At the DFT (PBEsol) level, a (100) film of Ba2Au5Ga (about 10 Å thick (on the ordered crystal's own axes), with Ag for the outermost Au) shows a work function Φ of 3.6 eV.
According to DFT (PBEsol), the (110) facet of tetragonal AlRh5Ti4 [P4/mmm] (d_slab = 4.1 Å) has a work function Φ of 4.4 eV.